We ran r2SCAN+D3(BJ)-ATM on a neutral Se-on-Cu antisite (Se_{Cu}) in Ba4 Cu3 O6 Se1 (Im-3m) (28 atoms per supercell) and found that its average DOS within approximately ±0.4 eV of the Fermi level is 0.178 states/eV per atom.